gaseous Zn(CF3)2⁻, doublet, anion of: bis(trifluoromethyl)zinc; ωB97X-D3(BJ); Zn–C interatomic distance (central atom to ligand) 2.100 Å; ∠C–Zn–C 115 deg
gaseous ZnMe(OH)⁻, doublet, anion of: hydroxo(methyl)zinc; ωB97X-D3(BJ) (remark: more diffuse functions might bind the anion more; the ion is at best metastable); d(Zn–C) 1.979 Å; d(Zn–O) 1.846 Å; C–Zn–O valence angle 146 deg
gaseous ZnMe(OH)⁺, doublet, cation of: hydroxo(methyl)zinc; ωB97X-D3(BJ); d(Zn–C) 2.163 Å; d(Zn–O) 1.755 Å; C–Zn–O valence angle 178 deg
gaseous ZnEt(OMe)⁺, doublet, cation of: ethyl(methoxo)zinc; ωB97X-D3(BJ); Zn–C interatomic distance (central atom to ligand) 1.935 Å; d(Zn–O) 1.974 Å; C–Zn–O valence angle 179 deg
gaseous ZnMe(OiPr); PBE0-D3(BJ); Zn-C bond distance, center to ligand 1.905 Å; Zn-O bond distance, center to ligand 1.770 Å; partial charge on the central Zn from IAO population analysis 1.27 e; net Bader charge on the Zn center 0.98 e
gaseous ZnMe(OSiMe3), name: methyl(trimethylsiloxo)zinc; ωB97X-D3(BJ); Zn–C interatomic distance (central atom to ligand) 1.923 Å; d(Zn–O) 1.768 Å; C–Zn–O valence angle 178 deg
gaseous ZnMe(StBu), name: (tert-butanethiolato)(methyl)zinc; ωB97X-D3(BJ); Zn–C interatomic distance (central atom to ligand) 1.938 Å; d(Zn–S) 2.165 Å; C–Zn–S valence angle 180 deg
gaseous ZnEt(NMe2)⁻, doublet, anion of: (dimethylamido)(ethyl)zinc; ωB97X-D3(BJ) (remark: the ion is at best metastable); Zn–C interatomic distance (central atom to ligand) 2.043 Å; d(Zn–N) 1.927 Å; C–Zn–N valence angle 121 deg
gaseous ZnEt(NHMe)⁺, doublet, cation of: ethyl(methylamido)zinc; ωB97X-D3(BJ); Zn–C interatomic distance (central atom to ligand) 1.929 Å; d(Zn–N) 1.972 Å; C–Zn–N valence angle 179 deg
gaseous ZnMeCl⁺, doublet, cation of: chloro(methyl)zinc; ωB97X-D3(BJ); d(Zn–C) 2.182 Å; d(Zn–Cl) 2.055 Å; C–Zn–Cl valence angle 180 deg
transition state of the gas-phase ligand exchange Mo(CH2CHCH2)Cp(CO)2 + Zn(C2H5)2 → Mo(C2H5)Cp(CO)2 + Zn(CH2CHCH2)(C2H5), step 2 of 2 on the singlet surface; ωB97X-D3(BJ); separation of the zinc and carbon atoms between which the reaction forms a bond 2.03 Å; Zn-C MBO (bond formed on reaction) 0.90
gaseous ZnMe(NHtBu); PBE0-D3(BJ); Zn-C bond distance, center to ligand 1.911 Å; Zn-N bond distance, center to ligand 1.804 Å; partial charge on the central Zn from IAO population analysis 1.25 e; net Bader charge on the Zn center 0.93 e
gaseous Zn(CH2tBu)Cl⁺, doublet, cation of: chloro(neopentyl)zinc; ωB97X-D3(BJ); Zn–C interatomic distance (central atom to ligand) 2.119 Å; d(Zn–Cl) 2.065 Å; C–Zn–Cl valence angle 171 deg
gaseous ZnMe(NSi2H6)⁻, doublet, anion of: (disilylamido)(methyl)zinc; ωB97X-D3(BJ); d(Zn–C) 2.035 Å; d(Zn–N) 2.011 Å; C–Zn–N valence angle 116 deg
gaseous Zn(nBu)Cl; PBE0-D3(BJ); Zn-C bond distance, center to ligand 1.927 Å; Zn-Cl bond distance, center to ligand 2.096 Å; partial charge on the central Zn from IAO population analysis 1.20 e; net Bader charge on the Zn center 0.91 e
reactant-side complex in the gas-phase protolytic ligand exchange Zn(C2H5)2 + CH3CH(CH3)OH → Zn(CH3CH(CH3)O)(C2H5) + C2H6, singlet state; ωB97X-D3(BJ); Zn–C distance (bond broken in the reaction) 1.97 Å; Zn–C Mayer BO (bond cleaved in the reaction) 0.95; H–O distance (bond broken in the reaction) 0.97 Å; H–O Mayer BO (bond cleaved in the reaction) 0.95; separation of the zinc and oxygen atoms between which the reaction forms a bond 2.35 Å; Zn-O MBO (bond formed on reaction) 0.14